First-principles data

Task: estimate the LDA result for Sn7C (Pm).
Answer: enthalpy of formation 0.43 eV per atom

Task: estimate the r2SCAN-L result for Co2AlSi2 (P-3m1).
Answer: enthalpy of formation -0.45 eV per atom

Q: What does SevenNet-0 (machine-learned potential) give for Li2SnPbBr6 (Pm)?
A: The enthalpy of formation is -1.24 eV per atom.

Task: estimate the r2SCAN result for Zr4AsN2S (P-6m2).
Answer: enthalpy of formation -1.69 eV per atom

Q: What does r2SCAN+rVV10 give for BaTi2O5 (C2)?
A: The enthalpy of formation is -3.46 eV per atom.

Task: estimate the PBEsol result for TiMoHfC3 (P3m1).
Answer: enthalpy of formation -0.07 eV per atom

Task: estimate the HSE06+D3(BJ) result for Ag2TeF6 (R-3).
Answer: enthalpy of formation -1.52 eV per atom

Task: estimate the SevenNet-0 (machine-learned potential) result for SnInSeS (R3m).
Answer: enthalpy of formation -0.39 eV per atom